First-principles data

PBEsol predicts that Mg4NiPtS8 (space group C2/m) (+1.6% uniaxial strain along [100], other dimensions held) (remark: doubtful: the average over energy may be far from the value at the Fermi level itself, and can even change the other way) has a density of states N(E) averaged over approximately E_F ± 0.4 eV of 0.355 states/eV per atom.
r2SCAN predicts that Lu6As3Sb2Bi (space group C2/m) has a density of states N(E) averaged over approximately E_F ± 0.4 eV of 0.124 states/eV per atom.
PBEsol+SOC predicts that tetragonal LaNiNb2O7Cl (space group P4/mmm, tetragonal) has a density of states N(E) averaged over approximately E_F ± 0.4 eV of 0.313 states/eV per atom, a highest spin moment of any atom of 1.108 μB and a max. abs. orbital moment on a single atom of 0.200 μB.
M06-SX gives trigonal GeSi3C3Sn (space group P3m1, trigonal) (ε_[0001] = -2%, uniaxial) a density of states N(E) averaged over approximately E_F ± 0.4 eV of 0.070 states/eV per atom.
TASK gives rhombohedral Hf3VO8 (space group R-3m, rhombohedral) a density of states N(E) averaged over approximately E_F ± 0.4 eV of 0.193 states/eV per atom, a spin polarisation in the vicinity of the Fermi level of 99.99 % and a highest spin moment of any atom of 1.312 μB.
HSE06 gives tetragonal ZrNbTi2V2Ru2 (space group P-4m2, tetragonal) a density of states N(E) averaged over approximately E_F ± 0.4 eV of 0.428 states/eV per atom and a highest spin moment of any atom of 2.417 μB.
LDA predicts that Nb2CoAl4 (space group Cm) (spins ferromagnetic) has a density of states N(E) averaged over approximately E_F ± 0.4 eV of 0.647 states/eV per atom, a spin polarisation in the vicinity of the Fermi level of -3.55 % and a highest spin moment of any atom of 0.295 μB.
PBEsol predicts that CuGe2Bi3 (space group Cc) (at 1 GPa) has a density of states N(E) averaged over approximately E_F ± 0.4 eV of 0.224 states/eV per atom.
HSEsol gives orthorhombic CrRu2MgZn (space group Pmmn, orthorhombic) a density of states N(E) averaged over approximately E_F ± 0.4 eV of 0.307 states/eV per atom.
rev-vdW-DF2 predicts that hexagonal CrMoP2 (space group P-6m2, hexagonal) (P-6m2 chemical order, 12% hetero-pairs) has a density of states N(E) averaged over approximately E_F ± 0.4 eV of 0.556 states/eV per atom.
MS2 gives orthorhombic TiCr2NbO8 (space group C222, orthorhombic) a density of states N(E) averaged over approximately E_F ± 0.4 eV of 0.158 states/eV per atom, a spin polarisation in the vicinity of the Fermi level of 99.99 % and a highest spin moment of any atom of 2.411 μB.
HSE06 predicts that orthorhombic TaCu6Al5 (space group Cmmm, orthorhombic) (+2.4% (001) biaxial strain, out-of-plane dimension fixed) has a density of states N(E) averaged over approximately E_F ± 0.4 eV of 0.318 states/eV per atom, an elastic strain energy of 12.12 meV/atom and a ⟨σ_∥⟩ (tension positive) of 5.494 GPa.
rMS-RPBEl gives orthorhombic Fe2IrZn (space group Cmmm, orthorhombic) (↑↑↓) a density of states N(E) averaged over approximately E_F ± 0.4 eV of 0.761 states/eV per atom, a spin polarisation in the vicinity of the Fermi level of -13.08 %, a highest spin moment of any atom of 2.700 μB and an energy relative to the FM-initialized state of 58.73 meV per Fe atom.
HSE06+D3(BJ) gives trigonal Hf3Ti2Se7Te3 (space group P3m1, trigonal) (lattice fixed to that of Hf3Zr2Se7Te3) a density of states N(E) averaged over approximately E_F ± 0.4 eV of 0.159 states/eV per atom.
r2SCAN predicts that Zr8Ir5RhCo2 (space group Cm) has a density of states N(E) averaged over approximately E_F ± 0.4 eV of 0.622 states/eV per atom.
rVV10 gives trigonal HfNbSe4 (space group P-3m1, trigonal) a density of states N(E) averaged over approximately E_F ± 0.4 eV of 0.403 states/eV per atom.
PBEsol gives VPt4 (space group C2/m) a density of states N(E) averaged over approximately E_F ± 0.4 eV of 1.132 states/eV per atom and a maximum zone-centre phonon frequency ω_max of the modelled cell of 207.0 cm⁻¹.
r2SCAN predicts that TiNiSi-type TiPtGe has a density of states N(E) averaged over approximately E_F ± 0.4 eV of 0.400 states/eV per atom, a Hill-averaged shear modulus G_H of 80.45 GPa, an aggregate Young's modulus Y (VRH) of 211.0 GPa, a VRH Poisson's ratio of 0.311, a longitudinal sound speed in the polycrystalline material of 5.114 km s⁻¹ and an isotropic aggregate V_S of 2.677 km s⁻¹.
PBEsol predicts that monoclinic Sc2IrNi2Pt (space group C2/c, monoclinic) (+3.38% [001]/[010] shear strain) has a density of states N(E) averaged over approximately E_F ± 0.4 eV of 0.861 states/eV per atom, an elastic strain energy of 4.280 meV/atom and a shear stress τ of 2.719 GPa.
HSE06 gives triclinic MnCoPd2Ni8 (space group P-1, triclinic) (+2.4% (001) biaxial strain, out-of-plane dimension fixed) a density of states N(E) averaged over approximately E_F ± 0.4 eV of 0.246 states/eV per atom, a spin polarisation in the vicinity of the Fermi level of -14.47 % and a highest spin moment of any atom of 4.095 μB.
MS0 gives Ag6AsPTe8 (space group Pm) a density of states N(E) averaged over approximately E_F ± 0.4 eV of 0.218 states/eV per atom.
r2SCAN predicts that cubic La2SbSe (space group Fd-3m, cubic) has a density of states N(E) averaged over approximately E_F ± 0.4 eV of 0.443 states/eV per atom and an E − E(R-3m ordering) of -0.600 meV/atom.
HSE06 predicts that trigonal HfNbS4 (space group P-3m1, trigonal) (ε_[1-100] = +2.4%, uniaxial) has a density of states N(E) averaged over approximately E_F ± 0.4 eV of 0.293 states/eV per atom.
AM05 predicts that orthorhombic Co3NiIn12 (space group Amm2, orthorhombic) has a density of states N(E) averaged over approximately E_F ± 0.4 eV of 0.477 states/eV per atom.
LDA predicts that tetragonal ordered Ta0.5Nb0.5 (space group P4/mmm, tetragonal) has a density of states N(E) averaged over approximately E_F ± 0.4 eV of 1.428 states/eV per atom.
LDA predicts that orthorhombic TaW3S4Se4 (space group Imm2, orthorhombic) has a density of states N(E) averaged over approximately E_F ± 0.4 eV of 0.280 states/eV per atom.
r2SCAN gives tetragonal La3Co2N6 (space group I4/mmm, tetragonal) a density of states N(E) averaged over approximately E_F ± 0.4 eV of 0.533 states/eV per atom, a spin polarisation in the vicinity of the Fermi level of -49.04 % and a highest spin moment of any atom of 0.807 μB.
PBEsol gives Sr4Hf3RuO12 (space group P4/mmm) a density of states N(E) averaged over approximately E_F ± 0.4 eV of 0.187 states/eV per atom, a spin polarisation in the vicinity of the Fermi level of -5.50 % and a highest spin moment of any atom of 0.985 μB.
PBEsol predicts that tetragonal BaSb5O8 (space group P4/m, tetragonal) has a density of states N(E) averaged over approximately E_F ± 0.4 eV of 0.172 states/eV per atom.
r2SCAN predicts that BaTiRuO6 (space group P-31m) (at 4.5 GPa) has a density of states N(E) averaged over approximately E_F ± 0.4 eV of 0.694 states/eV per atom.
mTASK predicts that NaLuTe2 (space group P3m1) (P3m1 order with 38% unlike pairs) has a density of states N(E) averaged over approximately E_F ± 0.4 eV of 0.190 states/eV per atom.
PBEsol predicts that Co5Si (space group Cmmm) (spins alternating (100) planes) has a density of states N(E) averaged over approximately E_F ± 0.4 eV of 1.664 states/eV per atom, a highest spin moment of any atom of 0.000 μB and a total energy with respect to the ferromagnetically initialised solution of 37.53 meV per Co atom.